Calculated properties

formula  symmetry  system  theory  remark  net moment [μB/atom]
ZrIrCo4  F-43m, No. 216  -  OFR2  -  1.0
La2NiPtO6  C2/m, No. 12  uud state  LMBJ  -  0.1
CeIr3B  Pm-3m, No. 221  -  r2SCAN meta-GGA  -  0.0
MgCoPt2B  P4/mmm, No. 123  keeping the MgCoNi2B lattice  vdW-DF  -  0.0
CrNbN2  Cm, No. 8  -  TM  -  0.0
Gd2CN2O2  P-3m1  -0.8% biaxial strain in the (0001) plane  vdW-DF2  -  2.0
C8H24Cl2CuN4O8  P-1, No. 2  -  rVV10  -  0.0
NpGa3  P4/mmm, No. 123  -  BEEF-vdW  not the ground state  0.0